DFT results

V3CuAg in No. 42 | SOGGA (remark: doubtful: it includes the strain energy of another functional's geometry) | mixing energy relative to V3Cu2 and V3Ag2 in the I4/mmm structure 13.27 meV per atom